{"formula": "Ca2TaTe4", "sg": "Cm, monoclinic", "xc": "r2SCAN", "remark": "the magnetic order is undecided", "net magnetization [μB per atom]": 0.01}
{"formula": "BiGa3O6", "sg": "C2/m, monoclinic", "xc": "r²SCAN+rVV10", "cell volume per atom [Å3/atom]": 12.8}